We ran r2SCAN+D3(BJ)+SOC on intermetallic Nb$_2$MoRu in Fm$\bar{3}$m and found that its mean density of states in a window of roughly ±0.4 eV centred on E$_F$ is 0.442 states/eV per atom.
We ran r²SCAN on the (110) surface of Cs2Ni3Te4 in Fmmm (5.7 Å film) and found that its computed E$_{gap}$ is 0.00 eV.
We ran r2SCAN+D3(BJ) on a S$_\text{As}$ center in beta-arsenic tritelluride (1 in 14) and found that its unit cell dimension a is 4.082 Å, its lattice constant c is 29.51 Å, its average distance from the dopant site to its 6 nearest neighbors is 3.156 Å and its volume change per atom is 1.340 %.
We ran HSE06 on a Cd$_\text{Mg}$ center (site 2 of 6) in intermetallic Mg$_4$YCu in Cmmm (1 in 32) and found that its ΔE$_{sub}$ is -0.32 eV.
When a (100) slab of uranium nitride chloride (UNCl) in P4/nmm (11.4 Å film) is calculated with r²SCAN, the largest local spin magnetic moment μ$_{spin}$ is 2.059 Bohr magnetons.
We ran optPBE-vdW on a (11$\bar{2}$0) slab of ordered Mg$_{0.2}$Cd$_{0.4}$Zn$_{0.4}$Se in R3m (6.2 Å film) and found that its VBM depth below vacuum is 5.87 eV.
When a Sn$_\text{Co}$ center (6-fold site) in hafnium cobalt germanide (Hf$_4$Co$_7$Ge$_6$) in Im$\bar{3}$m (1 in 14) is calculated with PET-OMat-S (machine-learned potential), the ΔE$_{sub}$ is 3.25 eV.
When the (110) facet of Nb₂WCrC₂ in P4mm (4.4 Å film) is calculated with HSE06 (remark: doubtful: it includes the strain energy of another functional's geometry), the surface energy σ is 2.48 J/m2.